DFT results

r2SCAN+rVV10 gives Ag₂La₅N₂ (#46) a ΔH_f of -0.77 eV/atom.